formula	space group	method	total magnetic moment per atom [μB per atom]
Sr₂CaNpN₄	#42	r²SCAN	0.0
RbVCl₆	#216	r²SCAN	0.0
NaBaAsO₄	#156	r²SCAN	0.0
MnNb₄N₅	#160	r²SCAN	0.0
Ca6PtPbN2	Fm-3m	r²SCAN	0.0
A15 Zr3Sn	Pm-3n	PBEsol	0.0
KHgInO3	P-1	r²SCAN	0.0
Mg₃Ti₂B₁₀	#191	PBE	0.0